DFT results

diffusion of the Si vacancy along the coincidence interface of B20 CoSi(001) with Ti(0001), matched at 6:15 surface cells, rotated by 0°, Ti strained by 3.4% and -0.5%
functional: DFT-r2SCAN
remark: this method missed its lab check; an idealized interface; metastable, as the host can rebuild around the defect; the host has moments that may be an artifact; not relaxed in its magnetic state; the interface was relaxed in a higher electronic state
segregation energy relative to the same defect in bulk CoSi (negative = favourable): -0.56 eV

diffusion of the Si vacancy along the coincidence interface of B20 CoSi(001) with Ti-terminated TiN(111), matched at 6:15 surface cells, rotated by 0°, TiN strained by 1.5% and -2.4%
functional: DFT-PBEsol
remark: the same calculation in r2SCAN missed its lab check; an idealized interface; not relaxed in its magnetic state; the interface was relaxed in a higher electronic state
segregation energy relative to the same defect in bulk CoSi (negative = favourable): -1.05 eV

diffusion of the Co vacancy along the coincidence interface of B20 CoSi(001) with bcc Ta(110), matched at 6:15 surface cells, rotated by 1°, Ta strained by 2.7% and -3.2%
functional: DFT-r2SCAN
remark: this method missed its lab check; an idealized interface; the host has moments that may be an artifact; not relaxed in its magnetic state; the interface was relaxed in a higher electronic state
segregation energy relative to the same defect in bulk CoSi (negative = favourable): -0.81 eV

diffusion of the Co self-interstitial along the coincidence interface of B20 CoSi(001) with Ru(0001), matched at 5:15 surface cells, rotated by 11.6°, Ru strained by 2.5% and -1.4%
functional: DFT-PBEsol
remark: the same calculation in r2SCAN missed its lab check; an idealized interface; the defect's lowest form includes an antisite, and might come apart; not relaxed in its magnetic state; the interface was relaxed in a higher electronic state
segregation energy relative to the same defect in bulk CoSi (negative = favourable): -2.81 eV